First-principles data

When Zr$_{\mathrm{Nb}}$ (6-fold site) in Ba$_{2}$Nb$_{2}$O$_{7}$ in Cmc2$_{1}$, no. 36 (1 in 8) is calculated with DFT-PBEsol (remark: doubtful: it relaxed to a cell whose proportions differ from the given one's by over 8%), the net spin magnetisation per cell is 1 μB and the highest spin moment of any atom is 0.310 μB.

When N substituting for O (next to 1 P) in H2MnPO5 in C2/c (1 in 20) is calculated with DFT-r2SCAN (remark: not the ground state), the net spin magnetisation per cell is 15 μB and the highest spin moment of any atom is 3.454 μB.

When Ge$_{\mathrm{Al}}$ (site 1 of 5) in Al$_{5}$N$_{6}$Sc in P3m1, no. 156 (1 in 20) is calculated with Hartree-Fock, the net spin magnetisation per cell is 1 μB and the highest spin moment of any atom is 0.069 μB.

When v$_{\mathrm{Cd}}^{0}$ (site 3 of 5) in Cd$_{5}$S$_{7}$SeZn$_{3}$ in P3m1, no. 156 (48-atom cell) is calculated with DFT-HSE06 (remark: doubtful), the net spin magnetisation per cell is 0.000 μB and the highest spin moment of any atom is 0.133 μB.

We ran DFT-r2SCAN on H$_{\mathrm{O}}$ (site 3 of 3) in Cr$_{2}$O$_{11}$Ta$_{2}$ in R$\bar{3}$m, no. 166 (1 in 22) and found that its net spin magnetisation per cell is 1 μB.

We ran DFT (LDA) on Sb$_{\mathrm{Si}}$ in Mg$_{2}$O$_{4}$Si in Cmc2$_{1}$, no. 36 (1 in 6) (remark: doubtful: the moment doesn't fit the electron count, so bands are partly filled on this k-mesh) and found that its net spin magnetisation per cell is 0.889 μB and its highest spin moment of any atom is 0.208 μB.

When v$_{\mathrm{H}}^{0}$ in H$_{4}$IN phase III (48-atom cell) is calculated with PBEsol+D3(BJ), the net spin magnetisation per cell is 1 μB and the highest spin moment of any atom is 0.281 μB.

When v$_{\mathrm{In}}^{0}$ in InNOZn in Pca2$_{1}$, no. 29 (32-atom cell) is calculated with EV93, the net spin magnetisation per cell is 3.001 μB and the highest spin moment of any atom is 0.552 μB.

When vanadium at the Pb position in PbSe$_{2}$ in I4/mcm, no. 140 (6.25% V) is calculated with DFT-r2SCAN (remark: doubtful: the moment doesn't fit the electron count, so bands are partly filled on this k-mesh), the net spin magnetisation per cell is 2 μB and the highest spin moment of any atom is 2.121 μB.

We ran TASK on Pd substituting for Ag in chalcopyrite AgGaS2 in I-42d (25% Pd) and found that its net spin magnetisation per cell is 1 μB and its highest spin moment of any atom is 0.622 μB.

We ran DFT-PBEsol on Bi substituting for Se (next to 1 Cd and 3 Zn) in CdZnSe2 in C2 (1 in 18) (remark: doubtful) and found that its net spin magnetisation per cell is 0.289 μB and its highest spin moment of any atom is 0.055 μB.

We ran HLE17 on C$_{\mathrm{N}}$ (6-fold site) in BMg$_{3}$N$_{3}$ in P4/mmm, no. 123 (1 in 24) and found that its net spin magnetisation per cell is 0.999 μB and its highest spin moment of any atom is 0.349 μB.

When O$_{\mathrm{F}}$ in F$_{6}$MnTi in Fm$\bar{3}$m, no. 225 (1 in 24) is calculated with DFT-PBEsol, the net spin magnetisation per cell is 19 μB and the highest spin moment of any atom is 4.262 μB.

We ran DFT-HSE06 on In$_{\mathrm{Zn}}$ in AsFrZn in P6$_{3}$/mmc, no. 194 (1 in 8) (remark: doubtful) and found that its net spin magnetisation per cell is 0.000 μB and its highest spin moment of any atom is 0.000 μB.

We ran DFT (LDA) on v$_{\mathrm{S}}^{0}$ (next to 1 Fe and 3 Ni) in CoFeNi$_{4}$S$_{8}$ in I$\bar{4}$m2, no. 119 (28-atom cell) (remark: doubtful: the result may owe much to the strain of another method's geometry) and found that its net spin magnetisation per cell is 2.515 μB and its highest spin moment of any atom is 2.290 μB.

When Fe$_{\mathrm{Si}}$ in Cu$_{2}$HgS$_{2}$Se$_{2}$Si in Fmm2, no. 42 (1 in 4) is calculated with r2SCAN+rVV10, the net spin magnetisation per cell is 4 μB and the highest spin moment of any atom is 3.436 μB.